formula & case & theory & remark & result \\
\hline
Ga2O3 glass & one Kr atom, at one cell's lowest site, centred 2.58 Å from the nearest atom of the undisturbed glass, closest contact Kr to O 2.89 Å, at rest & r2SCAN+rVV10 & a learned potential made the glass & highest harmonic normal-mode frequency of the gas species with the glass network fixed 130 cm-1; 2nd largest harmonic wavenumber of the guest species with the host immobilized 120 cm-1; 3rd highest harmonic frequency of the guest (host atoms fixed) 80 cm-1 \\
MgAl2O4 glass & one N2 molecule, at one cell's lowest site, centred 2.28 Å from the nearest atom of the undisturbed glass, closest contact N to Mg 2.10 Å, at rest & r2SCAN+rVV10 & a learned potential made the glass; bonds of the glass change & highest harmonic normal-mode frequency of the gas species with the glass network fixed 2490 cm-1; 2nd largest harmonic wavenumber of the guest species with the host immobilized 320 cm-1; 3rd highest harmonic frequency of the guest (host atoms fixed) 260 cm-1; 4th highest harmonic vibrational wavenumber of the guest in the rigid glass 240 cm-1; 5th highest harmonic vibrational wavenumber of the guest in the rigid glass 140 cm-1; 6th highest harmonic vibrational wavenumber of the guest in the rigid glass 130 cm-1 \\
LaAlO3 glass & one H2 molecule, at one cell's bottleneck, in a ring of 1 Al, 3 La and 4 O atoms, centred 1.83 Å from the nearest atom of the undisturbed glass, closest contact H to O 1.89 Å, at the transition state & r2SCAN+rVV10 & a learned potential made the glass; for the intact gas, which may also react with the glass; a lower path may be missing & highest harmonic normal-mode frequency of the gas species with the glass network fixed 4090 cm-1; 2nd largest harmonic wavenumber of the guest species with the host immobilized 1180 cm-1; 3rd highest harmonic frequency of the guest (host atoms fixed) 1050 cm-1; 4th highest harmonic vibrational wavenumber of the guest in the rigid glass 610 cm-1; 5th highest harmonic vibrational wavenumber of the guest in the rigid glass 550 cm-1 \\
amorphous GeO2 & one Ar atom, at one cell's lowest site, centred 3.25 Å from the nearest atom of the undisturbed glass, closest contact Ar to O 3.29 Å, at rest & r2SCAN+rVV10 & a learned potential made the glass & highest harmonic normal-mode frequency of the gas species with the glass network fixed 60 cm-1; 2nd largest harmonic wavenumber of the guest species with the host immobilized 60 cm-1; 3rd highest harmonic frequency of the guest (host atoms fixed) 40 cm-1 \\
amorphous CaMgSi2O6 & one N2 molecule, at one cell's bottleneck, in a ring of 2 Mg, 4 Si and 6 O atoms, centred 1.74 Å from the nearest atom of the undisturbed glass, closest contact N to Mg 2.38 Å, at the transition state & r2SCAN+rVV10 & a learned potential made the glass; bonds of the glass change & highest harmonic normal-mode frequency of the gas species with the glass network fixed 2440 cm-1; 2nd largest harmonic wavenumber of the guest species with the host immobilized 340 cm-1; 3rd highest harmonic frequency of the guest (host atoms fixed) 300 cm-1; 4th highest harmonic vibrational wavenumber of the guest in the rigid glass 270 cm-1; 5th highest harmonic vibrational wavenumber of the guest in the rigid glass 220 cm-1 \\
As2Se3 glass & one CH4 molecule, at one cell's lowest site, centred 3.05 Å from the nearest atom of the undisturbed glass, closest contact H to As 2.98 Å, at rest & r2SCAN+rVV10 & a learned potential made the glass & 13th highest harmonic vibrational wavenumber of the guest in the rigid glass 130 cm-1; 14th highest harmonic vibrational wavenumber of the guest in the rigid glass 110 cm-1 \\
silicon-rich hydrogenated amorphous silicon nitride (SiN:H) with 13% H (modelled as Si52N56H16) & one NH3 molecule, at one cell's lowest site, centred 1.93 Å from the nearest atom of the undisturbed glass, closest contact N to H 1.88 Å, at rest & r2SCAN+rVV10 & the glass is a bond-switching model; for the intact gas, which may also react with the glass & 7th highest harmonic vibrational wavenumber of the guest in the rigid glass 450 cm-1; 8th highest harmonic vibrational wavenumber of the guest in the rigid glass 400 cm-1; 9th highest harmonic vibrational wavenumber of the guest in the rigid glass 210 cm-1; 10th highest harmonic vibrational wavenumber of the guest in the rigid glass 150 cm-1; 11th highest harmonic vibrational wavenumber of the guest in the rigid glass 120 cm-1; 12th highest harmonic vibrational wavenumber of the guest in the rigid glass 110 cm-1 \\
GeSe2 glass & one HF molecule, at one cell's bottleneck, centred 2.61 Å from the nearest atom of the undisturbed glass, closest contact H to Se 2.14 Å, at the transition state & r2SCAN+rVV10 & a learned potential made the glass & highest harmonic normal-mode frequency of the gas species with the glass network fixed 3330 cm-1; 2nd largest harmonic wavenumber of the guest species with the host immobilized 620 cm-1; 3rd highest harmonic frequency of the guest (host atoms fixed) 530 cm-1; 4th highest harmonic vibrational wavenumber of the guest in the rigid glass 230 cm-1; 5th highest harmonic vibrational wavenumber of the guest in the rigid glass 130 cm-1 \\
Y2O3 glass & one Ar atom, at one cell's bottleneck, centred 1.69 Å from the nearest atom of the undisturbed glass, closest contact Ar to O 2.68 Å, at the transition state & r2SCAN+rVV10 & a learned potential made the glass; bonds of the glass change; what the saddle joins is unconfirmed; a lower path may be missing; the top is approximate, as no saddle converged & highest harmonic normal-mode frequency of the gas species with the glass network fixed 290 cm-1; 2nd largest harmonic wavenumber of the guest species with the host immobilized 190 cm-1 \\
InGaZnO4 glass & one Ne atom, at one cell's lowest site, centred 1.12 Å from the nearest atom of the undisturbed glass, closest contact Ne to O 2.58 Å, at rest & r2SCAN+rVV10 & a learned potential made the glass; bonds of the glass change & highest harmonic normal-mode frequency of the gas species with the glass network fixed 220 cm-1; 2nd largest harmonic wavenumber of the guest species with the host immobilized 150 cm-1; 3rd highest harmonic frequency of the guest (host atoms fixed) 100 cm-1 \\